With DFT (r2SCAN), we obtain for a Zn atom (bonded to 5 O; 3.62 Å from the defect) at an O vacancy (charge +2; the missing O was bonded to 3 In and 1 Ga; nearest metals In at 2.2 Å, Ga at 2.4 Å, In at 2.4 Å, In at 2.6 Å and Ga at 3.4 Å) in amorphous InGaZnO4 (remark: such values missed their lab check; a learned potential made the glass) a quadrupole coupling C_Q of ⁶⁷Zn of 37.9 MHz and a field-gradient asymmetry η of 0.25.